Calculated properties

the gas-phase dissociation WOCl4(NCMe) → WCl4(NCMe) + O, NCMe: acetonitrile
functional: B2GP-PLYP-D3(BJ)//ωB97X-D3(BJ)
remark: not checked against measurements
BDE at 0 K: 6.10 eV

aqueous [Zn(HO2)(OH)(H2O)3], distorted trigonal bipyramidal, singlet, ligand bound by 1 O, protonated at O; ligand, in any protonation state: peroxide
functional: B3LYP-D4/C-PCM with no outer waters
Zn–O(ligand) bond length: 1.978 Å
zinc–hydroxide bond length: 1.915 Å
minimum Zn–O(H2O) bond distance: 2.143 Å
longest Zn–OH2 bond length: 2.252 Å

free-standing HfO$_{2}$ slab (parent phase: antipolar orthorhombic Pbca, orientation: (100), cation layers: 6), indexed on a 10.0 × 5.2 × 5.0 Å cell, in-plane lattice relaxed, with areas as cut, bare
functional: LDA on r2SCAN+rVV10 geometries
remark: not checked against measurements
surface energy per unit area (mean of both faces): 2.17 J m-2
E$_{rel}$ (reference: bulk monoclinic P21/c): 621.5 meV per cation
polymorph energy of the bulk from which the slab was cut, measured from the monoclinic (P21/c) bulk: 28.9 meV per cation
absolute vacuum-level difference between the two surfaces: 0.00 eV

glassy Al$_{3}$O$_{3}$N, reaction Al-O + H2O → Al-OH + H-O of one molecule with one Al-O bond, at one 1.72 Å bond picked as typical, with the attacked Al bonded to 3 O and 1 N, and the leaving O to 3 Al at angles of 109° and 144° to the bond
functional: r2SCAN+rVV10
remark: a learned potential made the glass; other bonds change too; the attacked bond doesn't fully break; includes a lasting rearrangement of the glass
ΔE$_{ZPE}$ for the reaction (starting from the free gas and the empty glass): 0.17 eV

amorphous SiO$_{2}$ with 4.1×10¹⁴ OH/cm², reaction [C2H3O2]* + Hf(NMe2)4 → NMe2* + [C2H3O2]Hf(NMe2)3 (Hf(NMe2)4 = tetrakis(dimethylamido)hafnium) at a full inhibitor layer of acetic acid (bound by AcOH + OH* → C2H3O2* + H2O; 3.4 per nm²), 1.45 nm² cell, gas at 10 Pa
functional: transition-state theory on optB88-vdW//r2SCAN+rVV10
remark: not checked against measurements; from a constrained structure, not a true saddle; one patch of a glass that a learned potential made; the slab has a lower form; with estimated vibrations
log10 of the net rate per site in s⁻¹ at 150 °C, ignoring competing reactions: 4.1
log10 of the net rate per site in s⁻¹ at 250 °C, ignoring competing reactions: 3.7
log10 of the net rate per site in s⁻¹ at 350 °C, ignoring competing reactions: 2.5

L12 Al3Sc(111) / about 10 Å of melt-quenched TiN / L12 Al3Sc(111) junction, the lowest in energy of 3 small samples, listed from the bottom up, close-packed rows parallel, the two leads twinned
functional: PBEsol
remark: the same calculation in r2SCAN missed its lab check; a learned potential made the glass; the film has reacted with the leads; the parted faces rebuild
relaxed work of separation at the weakest rigid cut: 2.43 J m-2

interstitial H in amorphous In-Ga-Zn oxide (In:Ga:Zn = 4:1:1)
functional: HSE06
remark: a learned potential made the glass; not checked against measurements; the RPA puts such levels lower in energy
site-to-site standard deviation of the charge transition level ε(+1/-1) with the -1 state restricted to the hydride: 0.14 eV

zinc-blende GaAs (F-43m), vacancy of Ga next to interstitial H, charge -1, spin 1/2, about Cs symmetry, nucleus: As with 4 Ga at 2.45 to 2.47 Å, 4.15 Å from the atom with the most spin, mean of 2 alike
functional: DD-PBE0 on HSE06 geometries
remark: probably depends on the cell's size; the isotropic part lacks core polarization
A$_{iso}$(⁷⁵As): 4.50 MHz
axial component T of the As-75 hyperfine tensor (A∥ = a$_{iso}$ + 2T): 9.05 MHz

the Al adatom on Al-terminated θ-CuAl2(001), ideal cut, lowest-energy termination
functional: RPBE
remark: the same calculation in r2SCAN missed its lab check on pure metals' adatoms
migration barrier: 0.37 eV
sum of formation and migration energies for diffusion, stoichiometric composition at 300 °C: 0.79 eV
migration barrier counted from the lowest metastable state on its path: 0.06 eV

2-atom Pt nanocluster on the Si(100)-(2×1) surface whose dimer atoms are each terminated by one H, lowest form found, including any reaction with the surface
functional: r2SCAN+rVV10
remark: it reacts with the surface, and a lower structure may well be missing
d$_{min}$(Pt-Pt) in the cluster: 2.65 Å
min. distance to a surface silicon atom: 2.27 Å
Bader charge transfer from the cluster to the support (positive when the cluster loses electrons): -2.45 e
Hirshfeld-partitioned net spin moment on the supported cluster: 0.0 Bohr magnetons
adhesion energy of the cluster to the support, without cluster relaxation energy (positive = attractive): 7.88 eV

C_O near the a-Al$_{2}$O$_{3}$/a-InGaZnO$_{4}$ interface, 2.8 Å into the amorphous InGaZnO4 from interface 1
functional: r2SCAN
remark: one site in one model; shallow levels aren't counted; includes a wider rearrangement of the stack
equilibrium charge state over the entire bandgap of amorphous InGaZnO$_{4}$: 4 e

cleavage of the Si–F bond in the Si(SiH$_{3}$)$_{3}$–F cluster model of halogen-etched silicon by OH⁻ in aqueous solution, 3 further explicit waters, etchant at 1 mol/L, associative path
functional: LC-ωPBE-D3(BJ)/SMD//B3LYP-D4
remark: this method missed its lab check; rough, as its top isn't a saddle
effective activation Gibbs energy at 25 °C (maximum rise above the lowest preceding minimum, reactants included): 23.0 kJ/mol
log₁₀(k$_{TST}$/s⁻¹) per bond (25 °C, [etchant] = 1 M): 8.8

bixbyite In$_{2}$O$_{3}$ (Ia$\bar{3}$), defect pair of a vacant indium site and an interstitial hydrogen atom (Va$_{\mathrm{In}}$–H$_{\mathrm{i}}$), charge -2, C1 symmetry, local vibrational mode: the highest of 3, mainly a stretch of O-H
functional: r2SCAN
remark: rough, as the stretch pulls hard on its neighbours
deuterium isotopic shift Δν in the harmonic approximation (D substituted for the defect H): -897.3 cm-1
harmonic H/D frequency ratio with the defect's H replaced by D: 1.372
change in harmonic vibrational frequency on ¹⁸O labelling of one ¹⁶O lying 0.99 Å from the H of the defect: -11.2 cm-1

HfCl$_{4}$ adsorbed on the bare (110) facet of W, coverage 0.88 per nm², intact
functional: vdW-DF2
remark: the same calculation in r2SCAN+rVV10 missed its lab check
E$_{slab}$+ads − E$_{slab}$ − E$_{ads}$,free: -1.67 eV

hydroxylated monoclinic ZrO2(001), with 7.5 bridging OH per nm², reaction O-H* + HfCp(NMe2)3 → O-Hf(C5H5)(NMe2)2* + HNMe2 (first ligand exchange), 1.07 nm² cell
functional: rev-vdW-DF2//r2SCAN+rVV10
remark: not checked against measurements
reaction energy after byproduct desorption, relative to the separated reactants: -1.53 eV
energy of the separated products relative to the separated reactants for the best site identified: -1.94 eV
reaction energy from isolated reactants to adsorbed products (before desorption): -1.35 eV

gas-phase ion-pair formation e⁻ + ZnCl2(SMe2) → ZnCl(SMe2)⁺ + Cl⁻ + e⁻
functional: ωB97M-V//ωB97X-D3(BJ)
remark: not checked against measurements
0 K thermochemical threshold energy: 6.97 eV

the gas-phase reaction Ir(C5Me5)(C2H4)2 → Ir(C2H4)2 + C5Me5
functional: PBE0-D3(BJ)
r$_{min}$(Ir–C), leaving ligand, reactant: 2.175 Å
maximum Ir-C distance to the leaving ligand in the reactant: 2.250 Å
summed Wiberg-Mayer bond order to the departing ligand: 1.24
Σq_Bader over the atoms of the leaving ligand, reactant state: -0.13 e
electronic dissociation energy to unrelaxed fragments: 533 kJ/mol

wurtzite ZnO with Sn on 4.17% of the cation sites and compensating vacancies on 4.17% of the cation sites, stress-free, one quasi-random Zn44Sn2O48 cell
functional: LDA
remark: not checked against measurements; the gap is narrow, which makes responses unsure
static dielectric tensor component ε$_{11}$ = ε$_{22}$ at constant strain (3 ∥ c): 9.80
clamped static relative permittivity along the c axis: 12.24

wurtzite AlN(0001) capacitor with shorted RhAl(110) electrodes, 8 cation planes thick, CsCl-type RhAl strained to fit the film, abrupt single-domain model, at the interface that the polarization points toward
functional: r2SCAN+rVV10
remark: not checked against measurements; the electrode is strained by up to 6.4%
out-of-plane separation Δz between the film's outermost cations and the electrode's terminating plane: 2.49 Å
buckling of the interfacial electrode plane: 0.19 Å
net Bader charge on the half of the electrode adjacent to the interface: -4.52 e/nm²
mean Bader charge on the outermost nitrogen atoms of the film: -2.40 e
maximum vertical offset Δz of the film's N from its outermost cations (positive toward the electrode): -0.56 Å

neutral In atom interacting with a neutral Bi atom in vacuum, lowest electronic state found, spin-unrestricted
functional: scalar-relativistic PBE0
remark: unlike r2SCAN's
2M_S at R = 0.45 Å: 2
2M_S at R = 0.5 Å: 2

otherwise H-covered Ge(001)-2×1, reaction SiH2CH3* → SiH* + CH4(g) (elimination from an adsorbed fragment; the group's CH3 leaves with one of its own H atoms) at the two atoms of one dimer (Ge-SiH2CH3 and Ge-H), 2.56 nm² cell
functional: rev-vdW-DF2//r2SCAN+rVV10
remark: not checked against measurements
energy barrier measured from the start of the path: 2.61 eV
E$_{a}$,rev (from adsorbed products): 1.20 eV
max(E$_{j}$ − E$_{i}$) over all states i and later states j of the reaction path, including the desorbed state: 2.61 eV

V_O–2H complex near the interface of a-Al$_{2}$O$_{3}$ on a-InGa$_{3}$Zn$_{2}$O$_{8}$, 5.2 Å into the amorphous Al2O3 from interface 1
functional: HSE06
remark: one site in one model; the passivant doesn't stay bonded at the defect; this method missed its lab check
Fermi contact coupling of 27Al at the atom carrying the most spin, charge state +3: 374.0 MHz

N on O's site in amorphous In-Zn oxide (In:Zn = 1:3), mean over sites
functional: DD-PBE0
remark: a learned potential made the glass; not checked against measurements, and a related check on crystals missed
transition level (+/−) below E$_{c}$: 0.94 eV
transition level (+/−) above E$_{v}$: 1.82 eV

aqueous oxidation of the Si-H bond of Si(SiH3)(NH2)(OH)-H (a cluster model of silicon with nitrogen) by H2O2, 3 further explicit waters, etchant at 1 mol/L, multistep oxidation
functional: DLPNO-CCSD(T)/CBS//B3LYP-D4 plus ωB97M-V/SMD solvation
remark: this method missed its lab check; the change with temperature is unreliable; probably overstates the barrier, as another protonated group would leave first
log₁₀(k$_{TST}$/s⁻¹) per bond (80 °C, [etchant] = 1 M): -0.3